{"formula": "K2Ag3BH4", "sg": "P3", "xc": "r2SCAN+rVV10", "density [g/cm³]": 3.67, "energy above competing phases [meV/atom]": 70, "cohesive energy [eV/atom]": 2.91, "states at Fermi level [per eV per atom]": 0.14}
{"formula": "YbNiH3", "sg": "Pm-3m", "xc": "r2SCAN", "density [g/cm³]": 9.20, "energy above competing phases [meV/atom]": 13, "cohesive energy [eV/atom]": 3.28, "states at Fermi level [per eV per atom]": 0.43}
{"formula": "K2AlHF4", "sg": "P4/mmm", "xc": "r2SCAN", "density [g/cm³]": 2.42, "energy above competing phases [meV/atom]": 18, "cohesive energy [eV/atom]": 4.27}
{"formula": "ErBO3 (erbium borate)", "sg": "R-3c", "xc": "r2SCAN", "density [g/cm³]": 6.53, "energy above competing phases [meV/atom]": 23}
{"formula": "YCuSi2", "sg": "Cmcm", "xc": "r2SCAN", "density [g/cm³]": 5.14, "energy above competing phases [meV/atom]": 52, "cohesive energy [eV/atom]": 4.95, "states at Fermi level [per eV per atom]": 0.18}
{"formula": "TbRu2CP", "sg": "Cmcm", "xc": "r2SCAN", "density [g/cm³]": 9.20, "energy above competing phases [meV/atom]": -43, "states at Fermi level [per eV per atom]": 0.31}
{"formula": "LaRuSiH", "sg": "P4/nmm", "xc": "r2SCAN", "density [g/cm³]": 6.55, "energy above competing phases [meV/atom]": 7, "cohesive energy [eV/atom]": 5.16, "states at Fermi level [per eV per atom]": 0.30}
{"formula": "cadmium cobaltite spinel", "xc": "r2SCAN+U", "density [g/cm³]": 6.71, "energy above competing phases [meV/atom]": 0}
{"formula": "HgVO3", "sg": "P21/c", "xc": "r2SCAN+rVV10", "density [g/cm³]": 7.08, "energy above competing phases [meV/atom]": -22, "cohesive energy [eV/atom]": 4.76}
{"formula": "SmCo2Be2", "sg": "I4/mmm", "xc": "r2SCAN", "density [g/cm³]": 7.03, "energy above competing phases [meV/atom]": 108, "states at Fermi level [per eV per atom]": 0.41}
{"formula": "Ba3Sn6As4S15", "sg": "R3m", "xc": "r2SCAN+rVV10", "density [g/cm³]": 4.29, "energy above competing phases [meV/atom]": 96, "cohesive energy [eV/atom]": 3.87}
{"formula": "Ca2Ir2Ge", "sg": "C2/m", "xc": "r2SCAN", "density [g/cm³]": 8.50, "energy above competing phases [meV/atom]": 251, "cohesive energy [eV/atom]": 4.92, "states at Fermi level [per eV per atom]": 0.45}
{"formula": "Th2CdTe", "sg": "Fm-3m", "xc": "PBEsol", "density [g/cm³]": 10.65, "states at Fermi level [per eV per atom]": 1.08}
{"formula": "K2TaO3(OH)", "sg": "Cm", "xc": "r2SCAN", "density [g/cm³]": 5.04, "cohesive energy [eV/atom]": 5.28}
{"formula": "ordered NaI0.5Br0.5", "sg": "R-3m", "xc": "r2SCAN+rVV10", "density [g/cm³]": 3.60, "energy above competing phases [meV/atom]": 12, "cohesive energy [eV/atom]": 2.92}
{"formula": "MgPdPt3In3", "sg": "R-3m", "xc": "PBEsol", "density [g/cm³]": 13.02, "states at Fermi level [per eV per atom]": 0.36}
{"formula": "Mg2ZnN2", "sg": "P-3m1", "xc": "r2SCAN", "density [g/cm³]": 4.20, "cohesive energy [eV/atom]": 3.30}
{"formula": "KNb3S6", "sg": "P6322", "xc": "r2SCAN", "density [g/cm³]": 3.50, "energy above competing phases [meV/atom]": -19, "cohesive energy [eV/atom]": 5.19, "states at Fermi level [per eV per atom]": 0.53}
{"formula": "ordered Mg0.2Zn0.8Ag", "sg": "P21", "xc": "r2SCAN", "density [g/cm³]": 8.56, "energy above competing phases [meV/atom]": -10, "cohesive energy [eV/atom]": 2.29, "states at Fermi level [per eV per atom]": 0.17}
{"formula": "PdBe5", "sg": "P63mc", "xc": "r2SCAN", "density [g/cm³]": 4.72, "cohesive energy [eV/atom]": 4.15, "states at Fermi level [per eV per atom]": 0.047, "experimental value": "PdBe5 (phase not stated): density 4.67 g/cm³ (X-ray density)"}
{"formula": "NbWO2Br4", "sg": "Cm", "xc": "r2SCAN+rVV10", "density [g/cm³]": 5.91, "energy above competing phases [meV/atom]": 0, "cohesive energy [eV/atom]": 4.83, "states at Fermi level [per eV per atom]": 0.19}
{"formula": "PaNi2", "sg": "Fd-3m", "xc": "r2SCAN", "density [g/cm³]": 13.10, "energy above competing phases [meV/atom]": 50, "cohesive energy [eV/atom]": 5.55, "states at Fermi level [per eV per atom]": 1.47}
{"formula": "K3TaSe4", "sg": "Pnma", "xc": "r2SCAN+rVV10", "density [g/cm³]": 4.00, "energy above competing phases [meV/atom]": -157, "cohesive energy [eV/atom]": 4.06}
{"formula": "Zr2PtZn", "sg": "Fm-3m", "xc": "r2SCAN", "density [g/cm³]": 9.88, "energy above competing phases [meV/atom]": 173, "cohesive energy [eV/atom]": 5.22, "states at Fermi level [per eV per atom]": 0.93}